Simulation summary

| crystal | symmetry | method | calculated band gap [eV] |
|---|---|---|---|
| La2CaTe4 | I-42d, tetragonal | HSE06 | 1.83 |
| HgMgGe2As4 | I-4, tetragonal | G0W0 with spin-orbit coupling | 0.64 |
| In4SeS5 | Imma, orthorhombic | r2SCANh | 1.53 |
| TiCs2Ge3O9 | P63/m, hexagonal | HSE06 | 4.95 |